crystal & system & functional & remark & solute segregation energy, referenced to a substitutional site in bulk MoSi$_{2}$ (negative values favour segregation) [eV] \\
\hline
Mo substituting for Si at the (112)[1-10] symmetric tilt grain boundary in C11b MoSi2 & substituting on the most open Si site, one antisite atom per 0.82 nm² & DFT (r2SCAN) & not checked against measurements & -1.03 \\